{"formula": "MnCoNi2", "sg": "Pmmm, orthorhombic", "case": "uniaxially strained by +1.5% along [010], zero transverse strain", "xc": "DFT-LDA", "density of electronic states g(E) within roughly 0.2 eV on either side of the Fermi level [states/eV per atom]": 1.359, "Fermi-surface average of v_F [10⁵ m/s]": 1.999, "spin polarisation in the vicinity of the Fermi level [%]": 0.31, "largest atomic spin magnetic moment [μB]": 2.722}
{"formula": "BiGaSe2Te", "sg": "P3m1, trigonal", "case": "at a pressure of 1 GPa", "xc": "DFT-LDA", "density of electronic states g(E) within roughly 0.4 eV on either side of the Fermi level [states/eV per atom]": 0.238}